r2SCAN+rVV10 predicts that PrFe2B2 (I4/mmm) (remark: 4f moments left out) has a largest atomic moment of 1.60 μB, a magnetisation of 0.47 T, a size of the spin polarisation at Fermi level of 48 % and a lead of parallel spins over the best other order of 5 meV per magnetic atom.